Calculated properties

r²SCAN run on Ba₅V₃O₁₃ in P6₃/m finished: magnetization M = 0.0 μB/atom
r²SCAN run on Ca₁₀(PO₄)₆Se in P3̄ finished: magnetization M = 0.0 μB/atom
r2SCAN+U run on Sr₃Ti₅O₁₂ in Ia3̄d (remark: the magnetic order is undecided) finished: magnetization M = 0.0 μB/atom
r²SCAN run on Ti₃CdC₂ in P6₃/mmc finished: magnetization M = 0.0 μB/atom
r²SCAN run on hexagonal VB₂ finished: magnetization M = 0.0 μB/atom
r²SCAN run on Tb₂(CN₂)NBr in Cmmm (remark: 4f moments left out) finished: magnetization M = 0.0 μB/atom
r²SCAN run on Fe₇Al₃ in C2/m finished: magnetization M = 1.7 μB/atom
r²SCAN run on CoRu in Pmma finished: magnetization M = 0.0 μB/atom